Compound; Case; Functional; Remark; Thickness between its outer atomic planes [Å]; Height of the middle anion above the metals' mean [Å]; Out-of-plane 2D polarization (positive upward) [pC/m]; Electrostatic potential step (vacuum above minus below) [V]
1L In2S2Se (α-In2Se3 prototype, bottom→top S-In-Se-In-S); optimized from a polar initial structure, lower metal tetrahedrally and upper metal octahedrally coordinated; r²SCAN+rVV10; "not checked against measurements; another form is lower than the polar one"; 6.55; 0.386; -13.01; -1.469
α-In2Se3-type Al2SeTe2 monolayer ordered Se-Al-Te-Al-Te upward; optimized from a polar initial structure, lower metal tetrahedrally and upper metal octahedrally coordinated; DFT-PBEsol; "not checked against measurements; rough, as the gap is nearly or fully closed; another form is lower than the polar one"; 6.71; 0.424; -10.92; -1.233